DFT results

Within DFT (PBEsol), a (100) slab of dititanium carbide (ca. 10 Å thick, outermost titanium exchanged for zirconium) is found to have a D(E) averaged from about 0.2 eV below to about 0.2 eV above E_F of 0.864 states/eV per atom, a spin polarization P close to the Fermi level of 11.97 % and a largest on-site spin moment of 0.092 Bohr magnetons.
Within r²SCAN+SOC, the CuY2Te (010) surface in Cmcm (film thickness 11.2 Å) is found to have a D(E) averaged from about 0.2 eV below to about 0.2 eV above E_F of 0.612 states/eV per atom.
Tantalum replacing calcium (Ta_{Ca}) in infinite-layer CuCaO2 (on 1 of 8 sublattice sites) was studied in DFT (PBEsol), where its D(E) averaged from about 0.4 eV below to about 0.4 eV above E_F equals 0.201 states/eV per atom.
the Ni3Co4 (100) surface in Immm (film thickness 6.1 Å) was studied in SevenNet-l3i5 (machine-learned potential), where its surface energy σ equals 2.90 J m⁻².
A neutral palladium monovacancy (V_{Pd}) (next to 8 Pd and 4 Sc) in Pd6ScMg in P4/mmm (32-atom simulation cell) was studied in AM05, where its D(E) averaged from about 0.4 eV below to about 0.4 eV above E_F equals 0.794 states/eV per atom.
A neutral chlorine-on-gold antisite defect (Cl_{Au}) in gold oxychloride in R-3 (36-atom supercell, elemental reference states) was studied in MACE-MPA-0 (machine-learned potential), where its E_form equals 1.91 eV.
Within r2SCAN meta-GGA, CuPtZr4 in I422 is found to have a lattice parameter along the a axis of 6.682 Å, a c lattice constant of 5.280 Å, a calculated density of 8.785 g/cm3, a mean nearest-neighbour (NN) spacing of 2.773 Å and a minimum interatomic distance of 2.640 Å.
Indium replacing selenium (In_{Se}) (site 1 of 2) in selenium disulfide in P1 (on 1 of 12 sublattice sites) was studied in HSE03, where its theoretical largest spacing between adjacent energy levels near the Fermi level equals 0.864 eV, its theoretical occupied-unoccupied gap equals 0.447 eV and its largest on-site spin moment equals 0.175 Bohr magnetons.
Within AM05, As substituting for Al (13-fold site) in Ti6Ir7Al16 in Fm-3m (1 in 16) (remark: doubtful: it includes the strain energy of another functional's geometry) is found to have a substitutional energy of 1.22 eV.
Within r²SCAN+D3(BJ), Br substituting for Se in Cd2SSe in P-4m2 (1 in 8) is found to have a substitutional energy of 0.69 eV.
Within HSE06 hybrid DFT, niobium replacing molybdenum (Nb_{Mo}) in molybdenum mononitride in P3m1 (on 1 of 18 sublattice sites) is found to have a D(E) averaged from about 0.4 eV below to about 0.4 eV above E_F of 0.437 states/eV per atom.
A neutral yttrium self-interstitial (Y_{i}) in Zn11Y3 in C2/m (Y-rich case, periodic cell with 28 atoms) was studied in MS-B86bl (remark: doubtful: it includes the strain energy of another functional's geometry), where its E_form equals 2.37 eV.
Within DFT (PBEsol), the (010) surface of NaO2Cl in C2/c (12.9 Å film) is found to have a surface energy σ of 0.20 J m⁻².
A free-standing 2D crystal of Hf2PSe2 in R-3m (3L) was studied in optB86b-vdW, where its D(E) averaged from about 0.2 eV below to about 0.2 eV above E_F equals 0.316 states/eV per atom.
Pb substituting for In in Sc6In2O in Fm-3m (1 in 8) was studied in DFT (PBEsol), where its D(E) averaged from about 0.4 eV below to about 0.4 eV above E_F equals 1.035 states/eV per atom.
Within HSE06 hybrid DFT, InAg4 in I4/m is found to have an incompressibility of 83 GPa.
Within SevenNet-0 (machine-learned potential), ZrHfCSi in P4/mmm (remark: without LO-TO splitting) is found to have a highest optical phonon frequency at Γ of 462 1/cm.
A neutral Pt interstitial in CuPtF6 in P-31c (48-atom cell) was studied in r2SCAN meta-GGA (remark: doubtful: the cells may differ in a second way, such as a distortion that only some of them made, so their differences needn't come from the stated change), where its D(E) averaged from about 0.4 eV below to about 0.4 eV above E_F equals 0.252 states/eV per atom.
Within HSE12s, the Ti2BN (100) surface in Cmcm (film thickness 6.2 Å) (remark: doubtful: it includes the strain energy of another functional's geometry) is found to have a surface energy σ of 3.22 J m⁻².
Within r2SCAN meta-GGA, MgBi2O4 in C2/m is found to have a formation energy per atom of -1.72 eV atom⁻¹.
A (110) film of TiMnRhGe (about 13 Å thick, with Pb for the outermost Ge) was studied in r2SCAN meta-GGA (remark: doubtful: the cells may be in different spin or electronic states, so their differences needn't come from the stated change), where its electron work function equals 4.17 eV.
Cd substituting for Bi in RhPdBi4 in P4/mmm (1 in 16) was studied in r2SCAN meta-GGA, where its lattice parameter along the a axis equals 4.743 Å, its c lattice constant equals 6.748 Å, its mean dopant-site bond length (CN = 10) equals 3.137 Å and its per-atom volume change ΔV/V_0 equals -1.112 %.
Within HSE06 hybrid DFT, the AgScSe2 (100) surface in P212121 (film thickness 6.0 Å) is found to have an ionization energy of 5.85 eV.
Within r2SCAN meta-GGA, HgCdMg3SeTe4 in Cm is found to have a direction-averaged hole mass m_h (harmonic mean) of 0.358 m_e, an isotropic shear modulus μ (Hill approximation) of 13.96 GPa, a Young's modulus (Voigt–Reuss–Hill average) of 37.49 GPa, a formation energy referenced to the Imm2 phases of Cd4HgSeTe4 and Mg4HgSeTe4 of -3.417 meV atom⁻¹, a Voigt-Reuss-Hill Poisson ratio ν_VRH of 0.343 and a v_L (polycrystal) of 3.447 km/s.